First-principles data

Within GGA-PBEsol, Ga substituting for Si in HfWSi (Pnma) (1 in 8) is found to have a substitution energy E_sub of 0.83 eV.
Re substituting for Si (site 2 of 2) in Pd2Si (P31m, trigonal) (substituted fraction x = 1/9) was studied in GGA-PBEsol, where its substitution energy E_sub equals 3.99 eV.
Within r2SCAN meta-GGA, Al substituting for Pb in Pb2CdS2Se (I4/mmm, tetragonal) (substituted fraction x = 1/10) is found to have a substitution energy E_sub of -0.02 eV.
Within r2SCAN+D3(BJ), P substituting for S (3-fold site) in Sb2S2Se (C2/m, monoclinic) (substituted fraction x = 1/12) is found to have a substitution energy E_sub of 1.57 eV.
Within AM05, Fe substituting for Ti in TiCu2Al (Fm-3m, cubic) (substituted fraction x = 1/8) (remark: doubtful: it includes the strain energy of another functional's geometry) is found to have a substitution energy E_sub of 1.49 eV.
Within r2SCAN+D3(BJ)-ATM, Ge substituting for Ga (site 3 of 3) in Ga3Al3P4As2 (Cm, monoclinic) (substituted fraction x = 1/9) is found to have a substitution energy E_sub of 1.79 eV.
Within PET-OMAD-S (machine-learned potential), vanadium substituting for W in TaWMo3 (I4mm, tetragonal) (substituted fraction x = 1/5) is found to have a substitution energy E_sub of -0.27 eV.
Within TM, Hf substituting for Zr in Mg3Zr2 (R-3m) (1 in 14) (remark: doubtful: it includes the strain energy of another functional's geometry) is found to have a substitution energy E_sub of 0.02 eV.